First-principles data

compound & space group & system & expt. & theory & result \\
\hline
Au16PdY15 & Fm-3m & - & - & r2SCAN & bulk modulus B 93 GPa \\
SnNi2Tb2 & P4/mbm & (201) surface plane, non-spin-polarized & - & r2SCAN & surface energy 1.15 J/m^2 \\
CsCl-type RuSi & Pm-3m & - & RuSi (phase not stated): formation enthalpy = -84.098 kJ/mol & PBEsol & ΔHf -0.72 eV/atom \\
NbCd15Hg8Se16S8 & P1 & - & - & r2SCAN+rVV10 & theoretical energy gap 0.00 eV \\
KB6 & Pm-3m & - & - & r2SCAN & V/N 10.7 Å3/atom \\
Zr4Mo7O28(SO4) & P1 & (011) surface & - & r2SCAN & surface energy 0.37 J/m^2 \\
NbNd2KO6 & C2/m & - & - & r2SCAN & density 5.67 g cm⁻³; decomposition energy ΔEd (compound minus competing phases) -28 meV per atom \\
Mo7WCr8F48 & R-3 & - & - & r2SCAN+U & modulus of rigidity (G) 30 GPa; Young's modulus 69 GPa \\
AgSrTeF & P4/nmm & - & - & r2SCAN+rVV10 & bulk modulus B 55 GPa \\
chalcopyrite SnCdP2 & I-42d & - & band gap = 1.17 eV (chalcopyrite, 298 K, direct) & r2SCAN+rVV10 & theoretical energy gap 0.82 eV \\
Hf3BN2 & Immm & Li at an interstitial site & - & r2SCAN & binding energy Eb of one inserted Li atom -3.79 eV; intercalation voltage for one added Li atom -3.79 V; relaxation volume Ω_rel of an interstitial lithium atom 8.6 Å^3; Δμ_tot of the cell upon incorporation of a single Li atom 0.00 μB \\
Al18Co8FeMn9 & C2/m & - & - & PBEsol & ΔHf -0.39 eV/atom \\
cubic Laves phase LaAl2 & Fd-3m & (210) surface & - & r2SCAN & surface energy 1.23 J/m^2 \\
Zr3GeO8 & I-42m & - & - & PBEsol & Wulff-averaged surface energy 1.46 J/m^2; relative area of the most exposed facet family in the Wulff construction 36 %; degree of flatness of the equilibrium particle shape 1.12; elongation of the equilibrium morphology 1; sphericity of the Wulff shape 0.959; formation energy of a 5-nanometer particle -2.958 eV/atom \\
La4B6O15 & C2/c & - & - & LDA & density 5.56 g cm⁻³; decomposition energy ΔEd (compound minus competing phases) -4 meV per atom \\
W2N3 & Cm & interstitial Be & - & r2SCAN & binding energy Eb of one inserted Be atom 0.57 eV; relaxation volume Ω_rel of an interstitial beryllium atom 3.7 Å^3; Δμ_tot of the cell upon incorporation of a single Be atom 1.48 μB \\